bare Mo(110) surface, reaction Mo(NtBu)2(NMe2)2 → Mo(NtBu)2(NMe2)* + NMe2* (Mo(NtBu)2(NMe2)2 = bis(tert-butylimido)bis(dimethylamido)molybdenum) at a full inhibitor layer of acetylacetone (enol) (bound by Hacac → C5H7O2* + ½ H2; 3.3 per nm²), less one molecule per cell,, lateral cell area 1.54 nm², under 10 Pa of gas by transition-state theory on r²SCAN+rVV10 (remark: not checked against measurements; a product has no bond to the surface, and might desorb; the product can fall back, so it assumes a further step that takes 1 s; with estimated vibrations) → log10 of net reaction events per site per second at 150 °C, disregarding competing reactions -15.7, log10 of net reaction events per site per second at 250 °C, disregarding competing reactions -14.2, log10 of net reaction events per site per second at 350 °C, disregarding competing reactions -14.5
substitutional F on the Ni site 0.7 Å below the Ni-terminated δ-Ni2Si(100) surface, b < a < c setting, F relaxes off-site by BEEF-vdW on rescaled rev-vdW-DF2 geometries (remark: the same calculation in rev-vdW-DF2 missed its lab check on pure metals) → segregation energy E_seg with respect to the same type of site at a depth of 3.8 Å (negative if this site is favoured) -3.14 eV
Si2H6/NiSi(111) (Ni/Si termination, acac precoverage 1.9 × 10¹⁴ cm⁻²), 1.54 nm² cell, acac: acetylacetonate by rev-vdW-DF2 → sum of net atomic Bader charges over the adsorbate -0.02 e, change in surface work function after adsorption 0.07 eV, wavenumber of the stiffest harmonic adsorbate mode 2178 1/cm
hydroxylated m-HfO2(-111) surface (OH coverage: 2.3 nm⁻² terminal, 2.3 nm⁻² bridging), band of the O-H stretch of hydrogen-bonded OH bonded to two Hf (the lower in wavenumber of 2 such; one mode per cell) at the reacting site after the step O-H* + MoO2Cl2 → O-MoO2Cl* + HCl, 1.3 nm² per periodic cell by rev-vdW-DF2 (remark: such values missed their lab check in r2SCAN+rVV10; the product may have lower forms) → harmonic frequency ω 3065 1/cm
low-density amorphous InGaZnO4 (5.53 g/cm³), Zn atom (bonded to 4 O; 2.48 Å from the defect) at interstitial H (charge -1; as a hydroxyl; nearest metals Zn at 2.5 Å, Zn at 2.5 Å, Zn at 2.7 Å, Zn at 3.2 Å and Zn at 3.6 Å) by r²SCAN (remark: such values missed their lab check; a learned potential made the glass; it may ionize in a larger cell; metals trap two of the electrons, and in HSE06 such forms are almost never as stable as charge +1; includes a lasting rearrangement of the glass) → ⁶⁷Zn NQCC (C_Q) 9.6 MHz, η (EFG) 0.77
Cl-passivated Ge(001)-(2×1), reaction GeH4(g) + Cl* → H* + GeH3Cl(g) (exchange with a surface group; the two bonds swap partners) at a surface Ge atom, in-plane supercell area 2.56 nm² by r²SCAN+rVV10 (remark: not checked against measurements) → E_ads before reaction (negative = bound) -0.12 eV, energy of reaction between isolated reactants and isolated products 0.02 eV, reaction energy from separated reactants to adsorbed products, before desorption -0.21 eV, ΔE_des of the gaseous product 0.23 eV
isolated neutral Ga–Lu atom pair, lowest potential curve found, separated-atom asymptote set to zero by scalar-relativistic CCSD(T) (remark: not checked against measurements; less sure, as one determinant describes the pair poorly) → interaction potential at an internuclear distance of 1.8 Å 5.928 eV
gas-phase reaction B(tBu)Cl2 → BHCl2 + Me2C=CH2 by ωB97M(2)//PBE0-D3(BJ) (remark: not checked against measurements) → ΔH_rxn at 298 K 121.0 kJ mol⁻¹